| compound | space group | method | absolute local spin moment on Ni including SOC [Bohr magnetons] |
|---|---|---|---|
| tetragonal Ti4NiAu | P4/mmm | DFT (r2SCAN) | 0.27 |